DFT results

| Compound | Space group | System | Functional | Remark | Result |
|---|---|---|---|---|---|
| CoHfLi2P2 | P-4m2 | - | WC | - | average volume per atom 16 Å3/atom |
| beta-MoGe2 | I4/mmm | - | DFT (r2SCAN) | - | DOS near EF (about ±0.2 eV) 0.154 states/eV per atom; mean magnitude of the group velocity on the Fermi surface 4.164 10⁵ m/s |
| C3HfNb2 | C2/m | - | SevenNet-l3i5 (machine-learned potential) | - | Voigt–Reuss–Hill shear modulus 165.9 GPa; Hill-averaged Young's modulus 414.6 GPa |
| Al2Co | P-3m1 | - | EAM (force field) | doubtful: it relaxed to a cell whose proportions differ from the given one's by over 8% | average volume per atom 15 Å3/atom |
| K3TaNb2O9 | Cm | +2% biaxial strain in the (100) plane | DFT (PBE) | - | theoretical lowest direct band-gap energy E_dir 2.735 eV |
| O6PbSr2Ti | I4/m | - | DFT (PBE) | - | theoretical lowest direct band-gap energy E_dir 1.827 eV |
| Hf3Sb2W3 | R32 | - | PET-MAD-S 1.6 (machine-learned potential) | - | average volume per atom 19 Å3/atom |
| C2NbZr | R-3m | - | DFT (PBE) | - | lattice parameter a 3.241 Å; unit-cell parameter c 15.94 Å; ρ_calc 7.153 g/cm³; avg. NN distance rNN 2.277 Å |
| GaN2Sc | P3m1 | +4.5% biaxial strain in the (11-20) plane | WC | - | electron effective mass m* 0.20 m0 |
| IrCo6 | Cmcm | - | DFT (r2SCAN) | - | net spin moment 1.7 μB per atom |
| In4Ga2PNAs4 | C222 | - | SevenNet-0 (machine-learned potential) | - | heat of formation -0.1 eV atom⁻¹ |
| Mg4O5Zn | I4/mmm | - | SevenNet-l3i5 (machine-learned potential) | - | heat of formation -2.4 eV atom⁻¹ |